formula; space group; functional; remark; result
Al2In2Sr2Te5Se3; P1, triclinic; r2SCAN; -; "mh* (harmonic average over directions) 0.699 m₀; largest normal-mode wavenumber at the simulation cell's Brillouin-zone center 355.9 1/cm; mixing energy relative to SrInAlTe4 and SrInAlSe4 in the P4/nbm structure 16.67 meV per atom"
Sn2Zn2SbP3; C2, monoclinic; r2SCAN; -; "mh* (harmonic average over directions) 0.134 m₀; largest normal-mode wavenumber at the simulation cell's Brillouin-zone center 333.7 1/cm; mixing energy relative to ZnSnP2 and ZnSnSb2 in the I-42d structure 33.70 meV per atom"
Zr2HfSr2O8; C2/m, monoclinic; PBEsol; -; "mh* (harmonic average over directions) 2.335 m₀; Hill-averaged shear modulus GH 48.88 GPa; Young's modulus E in the Hill approximation 128.5 GPa; largest normal-mode wavenumber at the simulation cell's Brillouin-zone center 647.1 1/cm; mixing energy relative to Sr2Hf3O8 and Sr2Zr3O8 in the C2/m structure -1.988 meV per atom; νH 0.314"
CuLaO2; P63/mmc, hexagonal; r2SCAN; doubtful: two programs disagree under PBEsol; mh* (harmonic average over directions) 2.088 m₀
Li2Ca2SeTeF2; P4mm, tetragonal; vdW-DF3-opt2; doubtful; mh* (harmonic average over directions) 0.631 m₀
Na3K3Sb2AsH3; R3, rhombohedral; r²SCAN+D3(BJ)-ATM; -; mh* (harmonic average over directions) 0.778 m₀
In2Mg2Ag2TeSe5; P1, triclinic; mBEEF; doubtful; mh* (harmonic average over directions) 0.890 m₀
MoWTeSe3; Pm, monoclinic; r²SCAN+rVV10; -; "mh* (harmonic average over directions) 1.015 m₀; largest normal-mode wavenumber at the simulation cell's Brillouin-zone center 339.2 1/cm; mixing energy relative to WMoSe4 and WMoTe4 in the P-6m2 structure 13.91 meV per atom"
ZrSi4C5; I-4; GFN1-xTB (tight binding); doubtful; mh* (harmonic average over directions) 4.486 m₀
AgLaMgP2; P3m1, trigonal; r2SCAN; -; "mh* (harmonic average over directions) 0.393 m₀; Hill-averaged shear modulus GH 46.20 GPa; Young's modulus E in the Hill approximation 115.5 GPa; c11 145.0 GPa; c12 42.69 GPa"
SrMg5N2Sb2; I4/mmm; r2SCAN; -; "mh* (harmonic average over directions) 0.167 m₀; Hill-averaged shear modulus GH 58.82 GPa; Young's modulus E in the Hill approximation 140.7 GPa; largest normal-mode wavenumber at the simulation cell's Brillouin-zone center 493.1 1/cm; νH 0.196; polycrystalline longitudinal elastic wave velocity vl 5.979 km/s"
KCsS; R-3m, rhombohedral; PBEsol; -; "mh* (harmonic average over directions) 2.981 m₀; Hill-averaged shear modulus GH 7.80 GPa; Young's modulus E in the Hill approximation 20.33 GPa; c11 26.32 GPa; c12 11.93 GPa"
Rb3BrI2; P-3m1, trigonal; BLYP; -; "mh* (harmonic average over directions) 1.621 m₀; Hill-averaged shear modulus GH 5.63 GPa; Young's modulus E in the Hill approximation 14.47 GPa; c11 18.17 GPa; c12 6.67 GPa"
Cs2RbKH4; P4/mmm; r2SCAN; -; "mh* (harmonic average over directions) 0.749 m₀; largest normal-mode wavenumber at the simulation cell's Brillouin-zone center 608.8 1/cm"
W3MoN8; P-6m2, hexagonal; r2SCAN; -; "mh* (harmonic average over directions) 0.435 m₀; largest normal-mode wavenumber at the simulation cell's Brillouin-zone center 1085 1/cm; mixing energy relative to MoN2 and WN2 in the P-6m2 structure -1.354 meV per atom"
MgCd4O5; I-4; PBEsol; doubtful: the gap is so narrow that the bands may be inverted; mh* (harmonic average over directions) 0.201 m₀
Al8P3As4Sb; Pm, monoclinic; PBEsol; -; "mh* (harmonic average over directions) 0.298 m₀; Hill-averaged shear modulus GH 39.84 GPa; Young's modulus E in the Hill approximation 101.3 GPa; largest normal-mode wavenumber at the simulation cell's Brillouin-zone center 437.6 1/cm; νH 0.272; hardness (Vickers, empirical estimate) 6.017 GPa"
VYS4; P-1, triclinic; LDA; doubtful; mh* (harmonic average over directions) 1.280 m₀
SnCaBa2Se2S2; P2/m, monoclinic; r2SCAN; doubtful; mh* (harmonic average over directions) 0.578 m₀
ZnLiNaSeS; Cm, monoclinic; r2SCAN; -; "mh* (harmonic average over directions) 0.709 m₀; Hill-averaged shear modulus GH 24.39 GPa; Young's modulus E in the Hill approximation 60.88 GPa; largest normal-mode wavenumber at the simulation cell's Brillouin-zone center 444.9 1/cm; mixing energy relative to NaLiZnSe2 and NaLiZnS2 in the P3m1 structure 5.912 meV per atom; νH 0.248"
TaLa2KS4O2; P-1, triclinic; r²SCAN+D3(BJ)-ATM; doubtful; mh* (harmonic average over directions) 2.182 m₀
Pb3SSe2; C2/c; BEEF-vdW; doubtful; mh* (harmonic average over directions) 0.165 m₀
CdK2GeS4; C2, monoclinic; PBEsol; -; "mh* (harmonic average over directions) 0.919 m₀; Hill-averaged shear modulus GH 9.93 GPa; Young's modulus E in the Hill approximation 26.46 GPa; νH 0.332; polycrystalline longitudinal elastic wave velocity vl 3.580 km/s"
Li2TiTeO6; Fm-3m; LDA; doubtful; mh* (harmonic average over directions) 1.362 m₀
ZrSr2Ba4O8; I4/mmm, tetragonal; LDA; doubtful; mh* (harmonic average over directions) 0.927 m₀
Ba3NF3; P21/m, monoclinic; PBEsol; -; "mh* (harmonic average over directions) 2.725 m₀; Hill-averaged shear modulus GH 20.73 GPa; Young's modulus E in the Hill approximation 54.18 GPa; νH 0.306; polycrystalline longitudinal elastic wave velocity vl 3.792 km/s"
CsCaH2F; P4/mmm; SOGGA; -; "mh* (harmonic average over directions) 0.646 m₀; Hill-averaged shear modulus GH 23.82 GPa; Young's modulus E in the Hill approximation 57.47 GPa; c11 56.96 GPa; c12 10.01 GPa"
AgNa2AsS4; I-4, tetragonal; BEEF-vdW; -; mh* (harmonic average over directions) 1.225 m₀
YBaS2F; P4/mmm, tetragonal; rMGGAC; -; mh* (harmonic average over directions) 0.631 m₀
Hg3CdSe2STe; Cm, monoclinic; HSE06; doubtful: the gap is so narrow that the bands may be inverted; mh* (harmonic average over directions) 0.080 m₀
MgSrRb2Sb2; P-4m2, tetragonal; AK13; doubtful; mh* (harmonic average over directions) 3.808 m₀
MgTl2SiS4; I-42m, tetragonal; PBEsol; -; "mh* (harmonic average over directions) 0.612 m₀; Hill-averaged shear modulus GH 10.50 GPa; Young's modulus E in the Hill approximation 28.62 GPa; c11 55.56 GPa; c12 18.91 GPa"